Computed values

## ordered YTa0.5Nb0.5O4 (C2)
DFT (r2SCAN) results
mean clamped-ion dielectric constant: 4.385
zero-frequency electronic refractive index (directional average): 2.094

## ZnTiO2Cl2, Br substituting for Cl (next to 2 Ti) in a sheet, 1 in 8
DFT (PBE) results
lattice parameter along the a axis: 3.383 Å
b lattice parameter: 3.739 Å
height difference Δz between the highest and lowest atoms: 5.584 Å
mean distance between the dopant and its 2 nearest neighbours: 2.622 Å
areal strain based on area per atom: 0.512 %

## Nb5C2N3 (P-6m2), Si substituting for C, 1 in 8
DFT (PBE) results
remark: doubtful: it includes the strain energy of another functional's geometry
substitution energy E_sub: 3.08 eV

## HfSnS4, Cl substituting for S (next to 2 Hf and 1 Sn) in a sheet, 4.17% Cl
DFT (PBEsol) results
height difference Δz between the highest and lowest atoms: 3.050 Å
mean distance between the dopant and its 3 nearest neighbours: 2.754 Å
areal strain based on area per atom: 0.782 %

## ordered W0.5Mo0.5SeTe (P-6m2), neutral interstitial Li, 24-atom cell
DFT (PBE) results
theoretical largest energy gap near the Fermi level: 0.725 eV
theoretical E_gap (HOMO-LUMO): 0.000 eV

## AlB2N3 (I-4m2), Cd substituting for Al, 1 in 5
HSEsol results
theoretical largest energy gap near the Fermi level: 3.568 eV
theoretical E_gap (HOMO-LUMO): 0.000 eV
M_tot per cell: 1 μ_B
maximum local spin moment: 0.132 μ_B

## In4GaAlAs6 (P3m1), Sn substituting for In (site 3 of 4), 1 in 12
DFT-LDA results
lattice parameter along the a axis: 4.188 Å
unit-cell parameter c: 20.37 Å
mean distance between the dopant and its 4 nearest neighbours: 2.614 Å
relative change in mean atomic volume: 0.807 %

## Hf3Se5Te (Cm)
optB86b-vdW results
remark: doubtful
DOS within ~0.2 eV of E_F: 0.100 states/eV per atom

## ordered MgCl0.5Br1.5 (P2/m), 2D sheet, 1 layer
PBE+D3 results
VBM depth below vacuum: 7.32 eV

## AlSb(110) slab (F-43m), 13.1 Å film
HSEsol results
electron affinity χ: 4.12 eV
experimental value: electron affinity = 3.65 eV (single crystal, (110) face, photoelectric threshold minus gap)

## YSc2In2N5(100) slab (C2/m), 19.0 Å film
DFT (PBE) results
work function Φ: 4.99 eV

## BN (P-6m2), 2D sheet, 2 layers
hybrid DFT (HSE06) results
remark: doubtful: differences from other cells or methods may come from unequal k-meshes, smearings or other settings
electron affinity χ: 0.85 eV
experimental value: BN (cubic, F-43m): electron affinity = -0.3 eV